| Compound | Space group | Case | Method | Remark | Net spin moment of the cell [μB] | Largest spin moment on one atom [μB] |
|---|---|---|---|---|---|---|
| trigonal Cd4Se3Te | P3m1, no. 156 | point defect Sb_Se (site 3 of 3), 8.33% Sb doping | r²SCAN | doubtful: the moment doesn't fit the electron count, so bands are partly filled on this k-mesh | 0.756 | 0.179 |
| SrCu2O2 | I41/amd | N substituting for O, 12.5% N | GGA-PBE | - | 1 | 0.255 |
| O3-type CoNaO2 | - | neutral point defect V_Na, 28 atoms per supercell | r²SCAN | - | 1 | 0.122 |
| orthorhombic BiNb2O10Ta | Amm2, no. 38 | point defect Sn_Nb (site 1 of 2), 1 out of 4 | LDA | doubtful: the moment doesn't fit the electron count, so bands are partly filled on this k-mesh | 0.898 | 0.171 |